{"compound": "orthorhombic Cs3Au2F", "space_group": "Cmcm, #63", "method": "r²SCAN", "mean Bader basin volume (Cs) [Å³]": 38.9, "mean Bader basin volume (Au) [Å³]": 47.9, "mean Bader basin volume (F) [Å³]": 19.8}